Simulation summary

Compound; Space group; System; Functional; Remark; Result
cubic Be13 Er1; Fm-3c; -; DFT (r2SCAN); -; "(1/ρ)(dρ/dT) at 300 K 0.57 % per K; electrical resistivity at 77 K 0.49 micro-ohm cm; 8 nm wire resistivity at 300 K along the best of three axes 39 micro-ohm cm; current-weighted electron mean free path at 300 K 14 nm; Drude momentum relaxation time at 300 K 20 fs; Wiedemann–Franz electronic thermal conductivity at 300 K 53 W/m·K"
orthorhombic Ga1 Mg2 N4 Sb1; Pmn2_1; -; DFT (r2SCAN); -; "maximum thickness-shear electromechanical coupling coefficient k² 8.0 %; maximum effective transverse piezoelectric stress constant of a clamped thin film 1.05 C/m²; maximum energy harvesting figure of merit 11.9 GPa"
AgCdGaTe3; Cm; holes; HSE06 + SOC; -; maximum power factor divided by relaxation time at 300 K with a Seebeck coefficient magnitude of at least 100 μV/K 5.4 ×10¹⁰ W/(m K² s)
Ca2MgAsP; Cmc21; -; r2SCAN + SOC; -; "undoped thermopower at 900 K with ∇T along a -624 μV K⁻¹; Seebeck coefficient along b at zero doping and T = 900 K -27 μV K⁻¹; intrinsic Seebeck coefficient along the c axis at 900 K -205 μV K⁻¹"
luzonite-type InGa3P4; -; -; DFT (r2SCAN); signs depend on the cell's orientation; piezoelectric charge coefficient d14 -1.7 pC/N
antiperovskite Ni3ZnC; -; -; DFT (r2SCAN); -; "Raman scattering efficiency of the most intense mode 0 ×10⁻⁹ per cm per sr; Raman scattering efficiency integrated over the whole spectrum 0 ×10⁻⁹ per cm per sr"
Sr2YAgSe4; P2/m; -; r2SCAN+rVV10; -; "rms vibrational amplitude of Ag in the a direction at 298 K 0.324 Å; rms displacement of Ag along the b axis at 298 K 0.216 Å; root-mean-square displacement of silver along the c axis at 298 K 0.244 Å; rms vibrational amplitude of Sr in the a direction at 298 K 0.110 Å; rms displacement of Sr along the b axis at 298 K 0.096 Å; root-mean-square displacement of strontium along the c axis at 298 K 0.102 Å"
HgZnS2; Pmc21; -; DFT (r2SCAN); -; "average vibrational frequency of the mercury atoms 58 cm-1; average vibrational frequency of the zinc atoms 144 cm-1; average vibrational frequency of the sulfur atoms 254 cm-1"